Calculated properties

Compound; Space group; Case; Functional; Remark; Result
HfTiCSi; Pmc21; B substituting for C, 1 in 8; optB88-vdW; -; DOS near E_F (about ±0.4 eV) 0.358 states/eV per atom
theta-Al2O3; -; neutral vacancy on the O sublattice (site 1 of 3), 30-atom supercell, Al-rich conditions; PBE; doubtful: it includes the strain energy of another functional's geometry; ΔE_f 1.3 eV
cubic perovskite BaZrO3; -; neutral vacancy on the O sublattice, 35-atom supercell, referenced to the pure elements; PBE; -; ΔE_f 6.5 eV
MoGeSi; Cmcm; (0 0 1) face, t_film = 4.6 Å; PBE; -; DOS near E_F (about ±0.2 eV) 0.771 states/eV per atom
ordered In0.75Ga0.25N; Cm; (0 1 0) face, t_film = 6.9 Å; PBEsol; -; surface energy per unit area 1.4 J m⁻²
YInB2N4; Cm; (0 1 0) face, t_film = 4.3 Å; PBEsol; -; computed direct gap E_g,dir 0.718 eV
Ca2Ge; I4/mmm; K atom occupying a Ca lattice site, biaxial ε_∥ = +1.5% on (001), doping level 1/16; PBE; doubtful; total magnetic moment per cell 1 Bohr magnetons
Al2GaP2As; Imm2; (010) surface, 5.9 Å film; PBEsol+D3(BJ); -; ionisation energy 5.3 eV
IrCo2Ni; Pmmm; (1 1 0) face, t_film = 6.3 Å; revPBE; "not the ground state; doubtful: it includes the strain energy of another functional's geometry"; surface energy per unit area 1.8 J m⁻²
SrCl2; Pnnm; (100) surface, 16.5 Å film; BLYP; -; ionisation energy 7.3 eV
ordered Hf0.5Ti0.5Te2; P-3m1; -; PBEsol; -; DOS near E_F (about ±0.4 eV) 0.384 states/eV per atom
Zn2GeSiN4; Pc; -; PET-OMat-S (machine-learned potential); -; average volume per atom 11 Å3/atom
SnGe3Se2Te2; R3m; neutral vacancy on the Se sublattice (next to 3 Ge and 3 Sn), cell size N_atoms = 32; B3LYP; doubtful; computed largest energy gap near the Fermi level 0.564 eV
Ag2Se; Cmcm; (1 0 0) face, t_film = 4.6 Å; PBEsol; -; conduction band minimum below the vacuum level 3.7 eV
Na3AsSe3; P213; -; PBE; doubtful: it includes the strain energy of another functional's geometry; E_form -0.8 eV/atom
ordered Mg0.5Zn0.5Se; P63mc; (10-10) face, t_film = 10.6 Å; PBEsol; -; surface energy per unit area 0.5 J m⁻²
In2AlN2P; Cm; neutral vacancy on the Al sublattice (next to 1 N), cell size N_atoms = 36; PBEsol; doubtful: the moment doesn't fit the electron count, so bands are partly filled on this k-mesh; "total magnetic moment per cell 0.556 Bohr magnetons; largest local magnetic moment (spin contribution) 0.260 Bohr magnetons"
Ni3Cd2Sn2; C2/m; (001) surface, 14.7 Å film; optB88-vdW; doubtful: it includes the strain energy of another functional's geometry; surface energy per unit area 1.1 J m⁻²
Ge5Si3C2; Cm; Sb substituting for Ge (site 1 of 5), 20% Sb; r2SCAN; -; DOS near E_F (about ±0.4 eV) 0.167 states/eV per atom
InGa2Al3P6; Cm; -; HSE06@PBE; -; computed band gap E_g 2.2 eV
ordered Al0.5Ga0.5N; P3m1; -; HSE06@PBE; -; computed direct gap E_g,dir 3.986 eV
ordered W0.5Mo1.5N; Imm2; (1 0 0) face, t_film = 8.4 Å; RPBE; doubtful; DOS near E_F (about ±0.2 eV) 0.567 states/eV per atom
NiSeS; P21/c; (0 0 1) face, t_film = 5.7 Å; PBE; -; surface energy per unit area 0.3 J m⁻²
CsCl-type CoTi; -; -; EAM (force field); -; average volume per atom 14 Å3/atom